First-principles data

With DFT (r2SCAN), we obtain for TiPtSi (#62) a theoretical density of 10.17 g/cm³, an energy relative to competing phases of -128 meV/atom, a crystal binding energy relative to isolated atoms of 6.07 eV per atom and a D(E_F) of 0.14 per eV per atom.
Calculations on CaP (#189) with DFT (r2SCAN) yield a theoretical density of 2.45 g/cm³, an energy relative to competing phases of -35 meV/atom and a crystal binding energy relative to isolated atoms of 4.02 eV per atom.
Calculations on Sr10Al2ClF25 (#227) with DFT (r2SCAN) yield a theoretical density of 4.35 g/cm³, an energy relative to competing phases of -7 meV/atom and a crystal binding energy relative to isolated atoms of 5.40 eV per atom.
With r²SCAN+rVV10, we obtain for BaZnGeF (P4/nmm) a theoretical density of 5.74 g/cm³, an energy relative to competing phases of 80 meV/atom, a crystal binding energy relative to isolated atoms of 4.01 eV per atom and a D(E_F) of 0.28 per eV per atom.
Calculations on MoTeSe2 (P-6m2) with r²SCAN+rVV10 yield a theoretical density of 6.58 g/cm³, an energy relative to competing phases of 142 meV/atom, a crystal binding energy relative to isolated atoms of 3.90 eV per atom and a D(E_F) of 0.48 per eV per atom.
With DFT-PBEsol, we obtain for K2Al2Sb2O7 (R-3m) a theoretical density of 3.48 g/cm³.
Calculations on BeH2S2 (#43) with DFT (r2SCAN) yield a theoretical density of 1.76 g/cm³, an energy relative to competing phases of 18 meV/atom and a crystal binding energy relative to isolated atoms of 3.45 eV per atom.
With r²SCAN+rVV10, we obtain for AgSiP (#160) a theoretical density of 4.53 g/cm³ and a crystal binding energy relative to isolated atoms of 3.88 eV per atom.